DFT results

pair of neutral O and Kr atoms in vacuum, lowest electronic state found, interaction energy divided by the bare nuclear Coulomb repulsion / scalar-relativistic r2SCAN (remark: not checked against measurements) / screening function φ(1 Å): 0.0103 / screening function φ(1.1 Å): 0.00651 / screening function φ(1.2 Å): 0.00407 / screening function φ(1.3 Å): 0.00252 / screening function φ(1.4 Å): 0.00157 / screening function φ(1.5 Å): 0.00100